When a surface Zn atom (bonded to 3 O; 1.4 Å below the adsorbate-free surface's top heavy atom) beside reacted H2O (split into OH (on Ga and In) and H (on O)) on bare amorphous InGaZnO₄ substrate (coverage 0.86 per nm²) is calculated with HSE06 ΔSCF on r2SCAN+rVV10 geometries (remark: its lab check passed, but had no case like this; one small patch, and a learned potential made the glass; its calibration, in a metal, may not carry over; other products may be lower), the BE(Zn 2p3/2) relative to E_vac of the surface prior to adsorption (single-line experimental calibration) is 1028.37 eV.
When a surface Zn atom (bonded to 3 O, and to N of the adsorbate; 0.7 Å below the adsorbate-free surface's top heavy atom) beside the adsorbed product of the step O-H* + Hf(NMe2)4 → O-Hf(NMe2)3* + HNMe2 on hydroxylated wurtzite ZnO(0001) surface with 5.6 OH per nm² in bridge sites (coverage 0.92 per nm²) is calculated with HSE06 ΔSCF on r2SCAN+rVV10 geometries (remark: its lab check passed, but had no case like this; the slab has an unscreened polarization field; the slab's own field lowers the top's lines by roughly 0.2 eV against the substrate's; its calibration, in a metal, may not carry over; the product may have lower forms), the BE(Zn 2p3/2) relative to E_vac of the surface prior to adsorption (single-line experimental calibration) is 1024.14 eV.